HSE06 on r2SCAN geometries run on amorphous In-Zn oxide (In:Zn = 1:1), In atom (bonded to 5 O; 3.00 Å from the defect) at an O vacancy (charge 0; the missing O was bonded to 1 In and 3 Zn; nearest metals Zn at 1.5 Å, Zn at 1.7 Å, Zn at 1.7 Å, Zn at 2.7 Å and In at 3.0 Å) (remark: such values missed their lab check, which had only other elements; a learned potential made the glass; it may ionize in a larger cell; includes a lasting rearrangement of the glass) finished: ¹¹⁵In nuclear quadrupole coupling constant (C_Q) = 169 MHz
LC-ωPBE-D3(BJ)/SMD//B3LYP-D4 run on Si-H bond oxidation by HO2⁻ in water (Si cluster model SiH(SiH3)2-H), 1 further explicit water, etchant at 1 mol/L, multistep oxidation (remark: this method missed its lab check; with so few waters the separated reactants lie too high, so the etchant seems too reactive) finished: ΔG‡(25 °C, largest rise from reactants or any earlier minimum) = 95.2 kJ/mol, log10(k_Eyring/s⁻¹) per bond at 25 °C with 1 mol/L etchant = -3.9
PBEsol ΔSCF on r2SCAN+rVV10 geometries run on α-cristobalite SiO2(101) with 4.9 single silanols per nm², C atom (in a molecule with no bond to the surface; bonded to O and Co; one of 2 alike) of intact adsorbed CoCp(CO)2, coverage 0.61 per nm² (remark: not checked against measurements) finished: core-level C 1s binding-energy shift (relative to C bonded to O and Co in gaseous CoCp(CO)2) = 0.33 eV
HSE06 on r2SCAN geometries run on amorphous InGaZnO4 (cooled at 3 K/ps), In atom (neighbours O at 2.05, 2.07, 2.08, 2.20 and 2.29 Å; nearest metal Zn at 3.15 Å; 2.67 Å from the defect) at interstitial H (charge +1; as a hydroxyl; nearest metals In at 2.5 Å, In at 2.7 Å, In at 2.7 Å, Zn at 2.7 Å and Ga at 2.7 Å) (remark: such values missed their lab check, which had only other elements; a learned potential made the glass) finished: ¹¹⁵In nuclear quadrupole coupling constant (C_Q) = 379 MHz, asymmetry parameter η of the electric field gradient tensor = 0.66
LDA run on antiparallel bilayer ZrSe2 sliding from AbC AcB to AbC BaC stacking, biaxial strain of +2%, stacking sequence read from the bottom up, capital letters denote anions (remark: not checked against measurements) finished: single-layer 2D elastic constant C11 = 62.2 N/m, single-layer 2D elastic constant C12 = 9.4 N/m
r2SCAN + T-matrix and Boltzmann transport run on cubic boron nitride (space group F-43m), Cl-for-N substitution, charge state +2, free-carrier scattering neglected, defect concentration 1 × 10²⁰ cm⁻³, T = 300 K, RTA (remark: this method missed its lab check on dopants that give free carriers; the defect's scattering is probably a little low) finished: ν at 50% cumulative κL = 6.6 THz, phonon mean free path (MFP) at which cumulative κ reaches 50% of the total = 450 nm
harmonic transition-state theory on r2SCAN+rVV10//rev-vdW-DF2 run on *Al(CH3CH(CH2)CH3)3F → *Al(CH3CH(CH2)CH3)2F + *CH3CH(CH2)CH3 on RuAl(100) (Al-terminated) (remark: the same calculation in rev-vdW-DF2 missed its lab check on barriers; only an estimate, as no saddle converged) finished: base-10 logarithm of the forward reaction rate constant in s⁻¹ at 200 °C = 1.5, base-10 logarithm of the forward reaction rate constant in s⁻¹ at 300 °C = 3.5, base-10 logarithm of the forward reaction rate constant in s⁻¹ at 400 °C = 4.9, log10 of the site-normalized backward rate constant in s⁻¹ at unit coverages, 300 °C = 1.2
r2SCAN run on orthorhombic Cu3Al (space group Pmmn), interstitial O, with b the longer of the a and b axes finished: point-defect relaxation volume from a 192-site supercell calculation = 10.5 Å3, separation between the defect atom and its nearest Al neighbour = 1.86 angstrom, Bader charge of the O defect atom = -1.58 e
PBE0-D3(BJ) run on the gas-phase reaction Zr(NMe2)3(hmds) → Zr(NMe2)3 + hmds, hmds: bis(trimethylsilyl)amido finished: Zr-N internuclear distance to the outgoing ligand in the undissociated reactant = 2.090 angstrom, total Mayer-Wiberg bond order to the leaving ligand = 0.85, compliance-based force constant of the bond that breaks = 227 N/m, Bader charge of the leaving ligand in the reactant = -0.65 e, electronic dissociation energy with fragments kept at their geometries in the reactant = 500 kJ/mol
rev-vdW-DF2 run on adsorbed acetylacetonate decomposing to CH3C(O)CHC(CH2)O* + H* on an Al/Ir-terminated IrAl(110) slab, acac: acetylacetonate (remark: this method missed its lab check) finished: transition-state energy relative to the adsorbed reactant = 0.64 eV
r2SCAN+rVV10//rev-vdW-DF2 run on the reaction SiH2I* → SiH2* + I* on Si-terminated tetragonal WSi2(112) (remark: not checked against measurements) finished: energy change of the surface reaction, each species adsorbed on its own = -0.67 eV
r2SCAN on HSE06 geometries run on α-alumina (space group R-3c), N-for-O substitution complexed with a C-for-O substitution, charge 0, spin 1/2, about C1 symmetry, nucleus: C with 1 N at 1.54 Å and 3 Al at 1.94 to 2.04 Å, part of the defect and with the most spin finished: local spin population from Voronoi analysis = 0.624 electrons
PBEsol run on β-Si3N4(0001) surface terminated with 6.0 NH2 and 6.0 NH per nm², band of the bend of CH bonded to two C and Hf (mixed with the C-C stretch of CH bonded to two C and Hf; the 3rd highest in wavenumber of 5 such; 6 modes per cell) at the reacting site after the step N-H* + Hf(MeCp)2Me(OMe) → N-Hf(MeCp)2(OMe)* + CH4, computational cell 1.5 nm² in area (remark: such values missed their lab check in r2SCAN+rVV10; the product may have lower forms) finished: intensity-weighted harmonic frequency ΣI_iω_i/ΣI_i = 1046 1/cm
RPBE//rev-vdW-DF2 run on the reaction CHCHCHCHC* → CCHCHCHC* + H* on Al-terminated γ-TiAl(110) (remark: not checked against measurements) finished: energy change of the surface reaction, each species adsorbed on its own = -0.41 eV
r2SCAN-D4//ωB97X-D3(BJ) run on gas-phase dissociative ionization e⁻ + EtSH → CH2SH + CH3⁺ + 2 e⁻, parent molecule: ethanethiol (remark: not checked against measurements) finished: thermodynamic threshold energy at 0 K = 13.32 eV
PBEsol run on hexagonal ruthenium (space group P6_3/mmc), Sn impurity on the (0001) surface, unreconstructed, B-type step (close-packed, triangular microfacet) on the vicinal (01-19) surface, mean terrace width 10.5 Å, alternating A and B steps, one Sn per 8.1 Å of step edge, Sn adatom at an fcc hollow site on the terrace (remark: not checked against measurements; on a coarse k-mesh) finished: energy above the most favorable adatom position on the terrace = 0.10 eV
PBE0-D3(BJ)/SMD//B3LYP-D4 with no outer waters run on the aqueous equilibrium [Mg(H2O)6]²⁺ + C2H4O7P2⁴⁻ ⇌ [Mg(C2H4O7P2)(H2O)4]²⁻ + 2 H2O, ligand, in any protonation state: 1-hydroxyethane-1,1-diphosphonate (remark: the same calculation in ωB97M-V/SMD missed its lab check; the method's mean absolute error on like measurements is 8.8 log units) finished: log10 of the complex formation constant at 25 °C = 27.1
HSE06 run on alpha-Ga2O3 (space group R-3c), interstitial Co (remark: a lower state may be missing; a charge may not be stable; the carriers may be the host's own; a further charge may be stable; this method missed its lab check) finished: highest stable charge state = 4 e
rev-vdW-DF2 run on the reaction Al(CH3)Cl* → AlCl* + CH3* on Al-terminated θ-CuAl2(001) finished: Al-C separation at the saddle point for the dissociating bond = 2.89 angstrom, magnitude of the imaginary frequency at the transition state in the rigid-slab approximation = 87 1/cm, zero-point energy contribution to the forward activation barrier = -0.03 eV
r2SCAN+rVV10 run on monoclinic HfO2, space group P21/c, doped with samarium (6.25% of cation sites) and containing 1.56% compensating oxygen vacancies, no applied stress, one SQS realization with cell contents Hf30Sm2O63 (remark: not checked against measurements) finished: E − E_Pca2_1 = -25.2 meV per formula unit
r2SCAN run on In-Ga-O in the amorphous phase (In:Ga at. ratio 1:5), O atom (neighbours Ga at 1.84 Å (which has 4 O), Ga at 1.85 Å (4 O), Ga at 1.96 Å (5 O); H at 2.12 Å; 2.12 Å from the defect) at interstitial H (charge 0; as unbonded H; nearest metals Ga at 2.2 Å, Ga at 2.9 Å, Ga at 3.0 Å, Ga at 3.1 Å and Ga at 3.1 Å) (remark: a learned potential made the glass; this form is never the stable one in HSE06) finished: ¹⁷O isotropic hyperfine coupling constant = -53.7 MHz, ¹⁷O HFC tensor principal value of least magnitude = -37.7 MHz, ¹⁷O hyperfine principal value (intermediate in magnitude) = -37.8 MHz, oxygen-17 principal hyperfine parameter A of largest magnitude = -85.6 MHz
ωB97M-V//ωB97X-D3(BJ) run on the gas-phase dissociation Si(NMe2)(OMe)2 → Si(OMe)2 + NMe2 (remark: not checked against measurements) finished: BDE at 0 K = 1.76 eV
r2SCAN run on cubic zirconium nitride (space group Fm-3m), Ti solute, rich limits from the elemental reference phases or the onset of spontaneous vacancy formation, neglecting secondary compound phases (remark: not checked against measurements) finished: equilibrium activation energy for diffusion by the interstitial mechanism, relative to its most stable site (Zr-rich limit) = 8.94 eV, equilibrium activation energy for diffusion by the interstitial mechanism, relative to its most stable site (N-rich limit) = 11.16 eV
PBEsol run on indium and tantalum co-doped o-HfO2 (Pbcn), dopant contents 6.25% In and 6.25% Ta of cation sites, no applied stress, one SQS realization with cell contents Hf28In2Ta2O64 (remark: not checked against measurements) finished: calculated Eg (counting any defect levels) = 4.20 eV
rev-vdW-DF2 run on CHCHCH* → C2H2* + CH* on Cu(111) (remark: this method missed its lab check) finished: transition-state energy relative to the adsorbed reactant = 1.62 eV
HSE06 + Boltzmann transport with a constant mean free path run on CaAu4Cd2 (space group I4/mmm), r2SCAN structure (remark: the same calculation in r2SCAN missed its lab check; a component's sign depends on the scattering that is assumed) finished: ordinary low-field Hall coefficient RH for B ∥ a at 295 K (negative for electrons) = -0.339 ×10⁻¹⁰ m³/C, low-field ordinary Hall coefficient RH at 295 K for B ∥ c = 0.538 ×10⁻¹⁰ m³/C, direction-averaged ordinary low-field Hall coefficient RH at 295 K (negative for electrons) = -0.046 ×10⁻¹⁰ m³/C
r2SCAN run on missing O atom near the SiO2-on-Si3N4 interface, d = 1.4 Å from interface 2 into a-SiO2, local coordination 2 × Si (remark: one site in one model; the defect moves or rebonds away from this site; the same calculation in HSE06 missed its lab check) finished: effective correlation energy U for defect charge q = +1 = -0.58 eV
r2SCAN+rVV10 run on La,Nb-codoped polar orthorhombic Hf0.5Zr0.5O2 (Pca2₁) with 12.5% La and 12.5% Nb on the cation sites, zero external stress, one special quasi-random Hf12Zr12La4Nb4O64 cell, domain-wall-free switching with interchange of the spacer and polar layers (remark: this method missed its lab check; real films switch at far lower fields) finished: ideal coercive field from the steepest point of the switching energy profile, forward = 4.1 MV/cm, intrinsic coercive field from the maximum slope of the switching path, backward = 7.3 MV/cm
r2SCAN run on cubic molybdenum (space group Im-3m), freestanding 1.1-nm-thick (100)-oriented thin film, 7 layers of atoms, upper face decorated with ordered chlorine adatoms (10.1 nm⁻²), J ∥ [001], T = 300 K, decomposed by projected weight in spheres around the atoms (remark: its moments are unsure; the adsorbed atoms are so close that they probably repel and overlap; a lower magnetic state may have been missed) finished: ballistic conductance projected onto layer 6 from the top, normalized to the total = 7.4 %, ballistic conductance projected onto layer 7 from the top, normalized to the total = 31.8 %
transition-state theory on rev-vdW-DF2//r2SCAN+rVV10 (no better than guessing on published processes) run on bare W(110) versus amorphous SiO2 with 4.1 OH per nm², initial uptake of tricarbonyl(trimethylenemethane)ruthenium after the inhibitor butanal (100 Pa; a full layer wherever it stays), precursor at 10 Pa (remark: this method missed its lab check on sticking probabilities; first steps on ideal surfaces, not a film's selectivity; one patch of a glass that a learned potential made; the reference surface relaxed to a lower form; the slab has a lower form; this approach missed its lab check on selectivity; uptake on W(110) is rough) finished: log10[uptake rate on W(110) / uptake rate on SiO2] at 150 °C = -11.6
transition-state theory on PBE0-D3(BJ) run on the gas-phase reaction GeI4 + H2S → GeI3(SH) + HI (remark: not checked against measurements; the barrier from the reactants' complex may be much higher) finished: log10 of the pseudo-first-order rate constant in s⁻¹ at 100 Pa of co-reactant and 200 °C = -9.4, log10 of the pseudo-first-order rate constant in s⁻¹ at 100 Pa of co-reactant and 300 °C = -7.2, log10 of the pseudo-first-order rate constant in s⁻¹ at 100 Pa of co-reactant and 400 °C = -5.6
HSE06 run on 4H-silicon carbide, interstitial Fe, net spin moment: 0 μB for charge +2, 1 μB for charge +1, metastable defect configuration for charge +1 (remark: a lower electronic state was found) finished: (+2/+1) double donor level above the valence band = 1.21 eV, (+2/+1) double donor level below the conduction band = 1.93 eV